Formula, Space group, Case, expt., Functional, Remark, Formation energy from the elements [eV atom⁻¹]
trigonal ZrPt2SSe5, P3m1, -, -, vdW-DF-cx, doubtful: it includes the strain energy of another functional's geometry, -0.75
triclinic GaAlSTeSe, P1, P1 order with 36% unlike pairs, -, AM05, doubtful: it includes the strain energy of another functional's geometry, -0.58
full-Heusler VCo2Si, -, -, -, RPA@PBEsol, doubtful: it includes the strain energy of another functional's geometry, -0.35
monoclinic C6H2Cl2Te4, P2_1/c, -, -, r2SCAN+D3(BJ), doubtful: it includes the strain energy of another functional's geometry, 0.31
hexagonal tungsten gallium carbide (W3GaC2), P6_3/mmc, -, -, LDA, doubtful: it includes the strain energy of another functional's geometry, 0.09
trigonal SnPt4SSe9, P3m1, -, -, rev-vdW-DF2, -, -0.38
tetragonal intermetallic Mg2Sc2Pd3Pt9, I4/mmm, -, -, PET-OMAD-S (machine-learned potential), -, -0.79
C5H10N2S2, C2/c, -, -, SevenNet-0+D3(BJ) (machine-learned potential), doubtful: it relaxed to a cell whose proportions differ from the given one's by over 8%, -0.15
tetragonal LiAg2SbSe4, P-42m, -, -, AM05, -, -0.11
tetragonal iridium nickel phosphide (IrNiP), P4/nmm, -, -, HSE06, doubtful: it includes the strain energy of another functional's geometry, -0.56
tetragonal intermetallic Sr2Pt3LiBi4, P-4m2, -, -, PBEsol, -, -0.59
CaO2, Fm-3m, -, CaO2 (I4/mmm): formation enthalpy -652.7 kJ/mol (298 K), r2SCAN, "doubtful: a missing or small moment may come from starting with too little spin, or none", -1.29
orthorhombic intermetallic Au3In, Pmmn, -, -, BEEF-vdW, -, -0.10
MnFe5Cd4, P4/mmm, -, -, PBEsol, -, 0.33
orthorhombic intermetallic Ni3Pd, Imm2, -, -, MACE-MPA-0 (machine-learned potential), -, 0.07
tetragonal intermetallic NbPd3Zn2, P4/mmm, -, -, BEEF-vdW, -, -0.46
Rb2Li2ZrTe4, C222, -, -, LDA, doubtful: it includes the strain energy of another functional's geometry, -1.00
ZrFe2Sn, Fm-3m, -, -, PBEsol, -, -0.32
hexagonal intermetallic TiNiAl, P6_3/mmc, -, -, HSE06, -, -0.51
PbHgS2, P21/m, -, -, rev-vdW-DF2, -, -0.31
hexagonal intermetallic Cu7Ag, P-6m2, -, -, PBEsol+D3(BJ), doubtful: it includes the strain energy of another functional's geometry, 0.08
rhombohedral V2MoSi5C8, R3m, -, -, BEEF-vdW, doubtful: it includes the strain energy of another functional's geometry, 0.03
orthorhombic tantalum niobium rhenium selenide (Ta2NbReSe8), Pmm2, -, -, HSE06, doubtful: it includes the strain energy of another functional's geometry, -0.86
monoclinic tungsten aluminum indium selenide (W2AlInSe8), Cm, -, -, LAK, doubtful: it includes the strain energy of another functional's geometry, -0.36